With DFT (r2SCAN), we obtain for Zn2TaN3 (Cmc21) (remark: without LO-TO splitting) a top zone-centre optical mode of 845 1/cm.

Calculations on Sr3Sc2O5Se (P4/mmm) with HSE06+BSE yield an index of refraction at 589 nm (excitons included) of 2.228.

Calculations on monoclinic ordered Si0.5Sn0.5O2 (P21/c) with HSE06+BSE yield an index of refraction at 589 nm (excitons included) of 1.949.

With r2SCAN+D3(BJ), we obtain for CuSiTe3 (R-3) a density ρ of 6.201 g/cc, an average nearest-neighbor distance ⟨d_NN⟩ of 2.516 angstrom, a lattice parameter a of 6.776 angstrom, a cell parameter along the c axis of 19.17 angstrom and an average distance from Cu to its 6 nearest neighbors of 2.745 angstrom.

Calculations on SrHfF6 (R-3m) with RPA@r2SCAN yield a total energy with respect to the Fm-3m structure of 38.25 meV atom⁻¹.

With HSE12s+SOC, we obtain for monoclinic Ir2In2Al (C2/m) an average volume per atom of 17.5 Å³ per atom.

Calculations on monoclinic Sc4Se3STe2 (C2) (+1% biaxial strain parallel to (010)) with DFT (r2SCAN) (remark: without LO-TO splitting) yield a top zone-centre optical mode of 289 1/cm.

Calculations on hexagonal BiCuO2 (P63/mmc) with DFT-PBEsol yield an average volume per atom of 17.1 Å³ per atom.

With HSE12+SOC, we obtain for orthorhombic BaSr3Bi2O (Immm) an average volume per atom of 33.2 Å³ per atom.

With DFT (r2SCAN), we obtain for RbAgTe (P4/nmm) a CBM effective mass of 0.17 m_e.

Calculations on orthorhombic TiCoIrAl (Pmmm) with DFT-PBEsol yield a lowest optical-branch frequency at the BZ center (negative for an imaginary mode) of 141.1 1/cm.

With evGW0@r2SCAN, we obtain for rhombohedral barium titanium oxide (uniaxial [11-20] strain of +1.5%) a calculated minimum vertical band gap of 4.667 eV. In experiments on unstrained BaTiO3 (tetragonal, P4mm), the smallest direct gap is 3.13 eV (single crystal, 298 K, from k^2 extrapolation, optical absorption edge).

With DFT (r2SCAN), we obtain for YCuSnSe2S (Cc) (remark: without LO-TO splitting) a top zone-centre optical mode of 270 1/cm.

With RPA@r2SCAN, we obtain for trigonal Li3H2F (P-3m1) a formation energy of -1.36 eV per atom.

Calculations on trigonal ordered ZrS1.5Te0.5 (P3m1) with DFT (LDA) yield a lowest optical-branch frequency at the BZ center (negative for an imaginary mode) of 21.63 1/cm.

With DFT-PBEsol, we obtain for rhombohedral potassium hexafluoroarsenate(V) (R-3) (uniaxial [0001] strain of +1.5%) a static dielectric constant of 7.4.

Calculations on Ta2Al (I4/mmm) with DFT (LDA) yield a calculated energy gap of 0.00 eV. Experimentally, Ta2Al (P42/mnm) has a band gap of 0 eV (metallic, no gap).

Calculations on hexagonal hafnium lead carbide (P63/mmc) ((0001)-plane biaxial strain: +1.5%, cell clamped out of plane) with DFT-PBEsol yield a N(E) within ~0.2 eV of E_F of 0.382 states/eV per atom, a strain energy of 7.972 meV atom⁻¹ and a mean in-plane stress σ_∥ (positive = tensile) of 4.772 GPa.

Calculations on CsMg2Cd2As3 (P4mm) with DFT-PBEsol (remark: doubtful) yield an average high-frequency dielectric constant of 10.10, a mean κ_lat (T = 300 K) of 1.221 W m⁻¹ K⁻¹, an in-plane (⊥ c) lattice thermal conductivity at 300 K of 1.635 W m⁻¹ K⁻¹, a lattice contribution to the c-axis thermal conductivity at 300 K of 0.391 W m⁻¹ K⁻¹, a directionally averaged lattice thermal conductivity at 300 K without isotope scattering of 1.246 W m⁻¹ K⁻¹ and a direction-averaged n(0) of 3.179.

With DFT (r2SCAN), we obtain for tetragonal Sr2CuO4 (I4/mmm) a calculated energy gap of 0.00 eV.

Calculations on rhombohedral ordered GaP0.6Sb0.4 (R3m) (uniaxial ε_[11-20] = +1.6%, ε_⊥ = 0) with DFT (r2SCAN) yield a strain energy of 2.336 meV atom⁻¹ and a uniaxial tensile stress (negative in compression) of 1.971 GPa.

With r2SCAN+D3(BJ)-ATM, we obtain for Ca6GeO8 (Fm-3m) a CBM effective mass of 0.42 m_e.

Calculations on cubic Sc5AgS8 (F-43m) with optB86b-vdW yield a CBM effective mass of 0.66 m_e.

With DFT-PBEsol, we obtain for tetragonal LaLuCu2O2Te2 (P4mm) a density ρ of 8.146 g/cc, an average nearest-neighbor distance ⟨d_NN⟩ of 2.438 angstrom, a lattice parameter a of 4.006 angstrom, a cell parameter along the c axis of 9.248 angstrom and an average nearest-neighbor distance at the 4-coordinate Lu site of 2.222 angstrom.

With hybrid DFT (HSE06), we obtain for CaCu2SiAs (I4mm) a formation energy of -0.52 eV per atom.

With DFT (r2SCAN), we obtain for MgZr3 (I4/mmm) (+1.5% biaxial strain in the (001) plane, other dimensions held) (remark: doubtful) a Fermi-surface average of v_F of 2.334 10⁵ m/s.

Calculations on orthorhombic ordered AlP0.25As0.75 (Pmm2) with DFT-PBEsol yield a polycrystalline shear modulus in the Voigt-Reuss-Hill approximation of 41.02 GPa, a Young's modulus (Voigt–Reuss–Hill average) of 104.3 GPa, a Poisson's ratio (Voigt–Reuss–Hill average) of 0.271, a hardness (Vickers, empirical estimate) of 6.193 GPa and an isotropic aggregate V_P of 6.206 km s⁻¹.

Calculations on WC-type zirconium monotelluride (+0.8% biaxial strain parallel to (10-10)) with DFT (r2SCAN) yield a N(E) within ~0.2 eV of E_F of 0.142 states/eV per atom, a strain energy of 1.640 meV atom⁻¹ and a mean in-plane stress σ_∥ (positive = tensile) of 1.379 GPa.

With PET-OMAD-S (machine-learned potential), we obtain for rhombohedral ordered Cd0.25Zn0.75Se (R3m) (-1.2% biaxial strain parallel to (11-20)) a strain energy of 2.251 meV atom⁻¹ and a mean in-plane stress σ_∥ (positive = tensile) of -1.271 GPa.

With DFT-PBEsol, we obtain for tetragonal Y3Fe2Hg (P4/mmm) (remark: not the ground state; without LO-TO splitting) a top zone-centre optical mode of 182 1/cm.

Calculations on tetragonal Sc2HfInC (P4/mmm) (uniaxial ε_[110] = +1.5%, ε_⊥ = 0) with DFT-PBEsol yield a lowest optical-branch frequency at the BZ center (negative for an imaginary mode) of 116.4 1/cm.

Calculations on orthorhombic ordered Sn0.25Si0.75 (Pmma) (uniaxial [001] strain of -2%) with DFT-PBEsol yield a N(E) within ~0.2 eV of E_F of 0.133 states/eV per atom, a strain energy of 2.169 meV atom⁻¹ and a uniaxial tensile stress (negative in compression) of -1.448 GPa.